Pbcn HfO₂ doped with V on 12.5% of cation sites, charge-compensated by vacancies on 3.12% of cation sites, fully relaxed, single Hf₂₇V₄O₆₄ SQS by r²SCAN+rVV10 -> Q_Bader(V), mean 2.36 e, Q_Bader(Hf), mean 2.73 e, Q_Bader(O), mean -1.30 e